{"compound": "ZnAs2F12", "space_group": "P-1", "system": "at 4.5 GPa", "method": "r2SCAN+D3(BJ)", "lattice constant a [Å]": 4.632, "lattice constant b [Å]": 5.085, "lattice constant c [Å]": 7.998, "density [g/cm³]": 4.604, "mean distance to the nearest neighbour [Å]": 1.756, "shortest distance from F to its first shell of neighbours [Å]": 1.687}
{"compound": "PrAg7O12", "space_group": "Im-3", "system": "[110] axis strained uniaxially by +1.5%", "method": "SevenNet-l3i5 (machine-learned potential)", "volume [Å³/atom]": 12.9}
{"compound": "WPt2Se4Te2", "space_group": "Cm", "method": "rev-vdW-DF2", "energy of formation [eV/atom]": -0.21}
{"compound": "BaFeRhO6", "space_group": "P312", "system": "at p = 1.5 GPa", "method": "BLYP", "remark": "doubtful", "net moment [μB/atom]": 0.11}
{"compound": "In3GaNAs3", "space_group": "R3m", "system": "at p = 8 GPa", "method": "r2SCAN meta-GGA", "volume [Å³/atom]": 21.8}
{"compound": "Y3SiN", "space_group": "Pm-3m", "method": "GGA-PBEsol", "bulk modulus [GPa]": 103}
{"compound": "Sc2In2BN5", "space_group": "R3m", "system": "at p = 20 GPa", "method": "GGA-PBEsol", "mean electron mass [m_e]": 0.51}
{"compound": "WMo3P6Sb2", "space_group": "Cm", "method": "OFR2", "density of states within about 0.4 eV of the Fermi level [states/eV per atom]": 0.220}